First-principles data

Q: What does DFT-r2SCAN give for Sb_Ge or Sb_Si substitutional defect at the PtSi(110)/Si0.5Ge0.5(111) interface (1.25×10¹⁴ per cm²) (remark: the reference site may not be converged; a lone dopant may differ; an idealized interface; this method failed its lab check)?
A: The segregation energy (from the interior of Si0.5Ge0.5) is -1.07 eV, the segregation energy (from the interior of PtSi) is -1.75 eV and the partition energy (inside PtSi less inside Si0.5Ge0.5) is 0.68 eV.

Q: What does DFT-r2SCAN give for substitutional Mg on the Al or Ga site at the Al0.5Ga0.5As/GaAs(001) heterointerface (1.56×10¹⁴ per cm²)?
A: The segregation energy (from the interior of GaAs) is 0.01 eV, the segregation energy (from the interior of Al0.5Ga0.5As) is -0.03 eV and the partition energy (inside Al0.5Ga0.5As less inside GaAs) is 0.04 eV.

Q: What does DFT-HSE06 give for substitutional Sb on the As or P site at the In0.5Al0.5As/InP(001) heterointerface (1.43×10¹⁴ per cm²)?
A: The segregation energy (from the interior of InP) is -0.03 eV, the segregation energy (from the interior of In0.5Al0.5As) is -0.05 eV, the partition energy (inside In0.5Al0.5As less inside InP) is 0.03 eV and the shift of the band offsets (In0.5Al0.5As less InP) is -0.01 eV.

Q: What does DFT-HSE06 give for a substitutional Ga impurity (Ge or Si site) at the Si0.75Ge0.25-on-Si(110) interface (1.19×10¹⁴ per cm²) (remark: the alloy is an ordered stand-in)?
A: The segregation energy (from the interior of Si) is -0.15 eV, the segregation energy (from the interior of Si0.75Ge0.25) is 0.01 eV and the partition energy (inside Si0.75Ge0.25 less inside Si) is -0.16 eV.

Q: What does DFT-r2SCAN give for Pt in place of Er at the interface of Er3Si5(11-21) on Si(001) (0.42×10¹⁴ per cm²) (remark: another sort of site lies lower; an idealized interface; this method failed its lab check)?
A: The segregation energy (from the interior of Er3Si5) is -0.44 eV and the shift of the electron barrier (doped less clean) is 0.03 eV.

Task: estimate the DFT-HSE06 result for a substitutional Ga impurity (Ge or Si site) at the Si0.5Ge0.5-on-Si(001) interface (1.69×10¹⁴ per cm²) (remark: the alloy is an ordered stand-in).
Answer: segregation energy (from the interior of Si) -0.31 eV, segregation energy (from the interior of Si0.5Ge0.5) 0.06 eV and partition energy (inside Si0.5Ge0.5 less inside Si) -0.38 eV

Q: What does DFT-HSE06 give for H as an interstitial at the interface of Ag(110) on GaAs(110) (2.2×10¹⁴ per cm²) (remark: another sort of site lies lower; an idealized interface; the same calculation in r2SCAN failed its lab check on Si and Ge)?
A: The segregation energy (from the interior of GaAs) is -1.65 eV, the segregation energy (from the interior of Ag) is -0.44 eV and the partition energy (inside Ag less inside GaAs) is -1.21 eV.

Q: What does DFT-HSE06 give for an interfacial Mg_Ge or Mg_Si defect in the Ge/Si(111) heterostructure (1.95×10¹⁴ per cm²)?
A: The segregation energy (from the interior of Si) is -0.96 eV, the segregation energy (from the interior of Ge) is 0.07 eV and the partition energy (inside Ge less inside Si) is -1.03 eV.

Task: estimate the DFT-r2SCAN result for nitrogen impurity on the Si site at an abrupt Si(110)/SiO2 interface (0.8×10¹⁴ per cm²) (remark: another sort of site lies lower; an idealized interface; this method failed its lab check).
Answer: segregation energy (from the interior of Si) -2.21 eV and potential step from the dopant (rise of SiO2's bands against Si's) -0.08 eV

Task: estimate the DFT-HSE06 result for Sn_Si substitutional impurity at the MoSi2(110)∥Si(001) interface (1.12×10¹⁴ per cm²) (remark: an idealized interface; the same calculation in r2SCAN failed its lab check).
Answer: segregation energy (from the interior of Si) -0.42 eV, segregation energy (from the interior of MoSi2) -1.84 eV, partition energy (inside MoSi2 less inside Si) 1.41 eV and shift of the electron barrier (doped less clean) -0.02 eV

Q: What does DFT-r2SCAN give for substitutional In on Ge or Si sites at the Si0.5Ge0.5/Ge(001) interface (0.78×10¹⁴ per cm²) (remark: the alloy is an ordered stand-in)?
A: The segregation energy (from the interior of Ge) is 0.03 eV and the segregation energy (from the interior of Si0.5Ge0.5) is -0.15 eV.

Q: What does DFT-r2SCAN give for C in place of Si at the interface of ScSi(010) on Si(001) (1.69×10¹⁴ per cm²) (remark: another sort of site lies lower; a lone dopant may differ; an idealized interface; this method failed its lab check)?
A: The segregation energy (from the interior of Si) is -0.57 eV, the segregation energy (from the interior of ScSi) is -1.30 eV and the partition energy (inside ScSi less inside Si) is 0.73 eV.

Task: estimate the DFT-HSE06 result for interfacial tellurium impurity on silicon lattice sites, NiSi(001) on Si(001) (1.12×10¹⁴ per cm²) (remark: a nearly equal site gives another shift; the contact is strongly strained; the reference site may not be converged; an idealized interface; the same calculation in r2SCAN failed its lab check).
Answer: segregation energy (from the interior of Si) -2.49 eV, segregation energy (from the interior of NiSi) -2.21 eV and partition energy (inside NiSi less inside Si) -0.28 eV

Task: estimate the DFT-HSE06 result for interstitial fluorine segregated at the NiSi(001)/Si(001) interface (1.12×10¹⁴ per cm²) (remark: another sort of site lies lower; a nearly equal site gives another shift; the contact is strongly strained; an idealized interface; the same calculation in r2SCAN failed its lab check).
Answer: segregation energy (from the interior of Si) -2.06 eV, segregation energy (from the interior of NiSi) -3.66 eV and partition energy (inside NiSi less inside Si) 1.60 eV

Q: What does DFT-HSE06 give for interstitial F at the TiC(111)/4H-SiC(000-1) interface (3.05×10¹⁴ per cm²) (remark: the reference site may not be converged; a lone dopant may differ; an idealized interface; the same calculation in r2SCAN failed its lab check on Si and Ge)?
A: The segregation energy (from the interior of 4H-SiC) is -2.10 eV, the segregation energy (from the interior of TiC) is -0.73 eV and the partition energy (inside TiC less inside 4H-SiC) is -1.36 eV.

Task: estimate the DFT-HSE06 result for Au/GaAs junction, Au(001) on GaAs(001), with Si_Ga at the interface (1.56×10¹⁴ per cm²) (remark: the reference site may not be converged; a lone dopant may differ; an idealized interface; the same calculation in r2SCAN failed its lab check on Si and Ge).
Answer: segregation energy (from the interior of GaAs) -1.12 eV

Task: estimate the DFT-r2SCAN result for a substitutional Al impurity (Ge or Si site) at the Si0.75Ge0.25-on-Si(001) interface (0.84×10¹⁴ per cm²) (remark: the alloy is an ordered stand-in).
Answer: segregation energy (from the interior of Si) -0.14 eV and segregation energy (from the interior of Si0.75Ge0.25) 0.05 eV

Q: What does DFT-r2SCAN give for substitutional Al on the Ga or In site at the In0.25Ga0.75As/GaAs(001) heterointerface (1.56×10¹⁴ per cm²)?
A: The segregation energy (from the interior of GaAs) is -0.03 eV, the segregation energy (from the interior of In0.25Ga0.75As) is 0.00 eV, the partition energy (inside In0.25Ga0.75As less inside GaAs) is -0.04 eV and the shift of the band offsets (In0.25Ga0.75As less GaAs) is 0.00 eV.

Task: estimate the DFT-r2SCAN result for an interfacial Tl_Ge or Tl_Si defect in the Ge/Si(110) heterostructure (0.8×10¹⁴ per cm²).
Answer: segregation energy (from the interior of Si) -0.28 eV and segregation energy (from the interior of Ge) 0.01 eV

Q: What does DFT-HSE06 give for the GeO2/Ge(001) heterojunction with As replacing an interfacial Ge atom (1.55×10¹⁴ per cm²) (remark: a nearly equal site gives another shift; an idealized interface; this method failed its lab check)?
A: The segregation energy (from the interior of Ge) is -0.07 eV.

Q: What does DFT-r2SCAN give for a substitutional Bi impurity (Ge or Si site) at the Si0.5Ge0.5-on-Si(111) interface (0.65×10¹⁴ per cm²) (remark: the alloy is an ordered stand-in)?
A: The segregation energy (from the interior of Si) is 0.00 eV and the segregation energy (from the interior of Si0.5Ge0.5) is -0.06 eV.

Task: estimate the DFT-HSE06 result for Zr_Ga at the Pt(110)/β-Ga2O3(100) interface (1.89×10¹⁴ per cm²) (remark: the reference site may not be converged; a lone dopant may differ; an idealized interface; the same calculation in r2SCAN failed its lab check on Si and Ge).
Answer: segregation energy (from the interior of β-Ga2O3) -1.75 eV

Task: estimate the DFT-HSE06 result for Ga_Ge or Ga_Si substitutional defect at the Ti5Si3(0001)/Si0.5Ge0.5(111) interface (1.88×10¹⁴ per cm²) (remark: another sort of site lies lower; the contact is strongly strained; an idealized interface; the same calculation in r2SCAN failed its lab check).
Answer: segregation energy (from the interior of Si0.5Ge0.5) -0.97 eV, segregation energy (from the interior of Ti5Si3) -1.04 eV and partition energy (inside Ti5Si3 less inside Si0.5Ge0.5) 0.06 eV

Task: estimate the DFT-HSE06 result for titanium replacing nickel at the NiSi0.5Ge0.5(10-1)-on-Si0.5Ge0.5(111) interface (1.88×10¹⁴ per cm²) (remark: a lone dopant may differ; an idealized interface; the same calculation in r2SCAN failed its lab check).
Answer: segregation energy (from the interior of NiSi0.5Ge0.5) -1.23 eV and shift of the electron barrier (doped less clean) 0.21 eV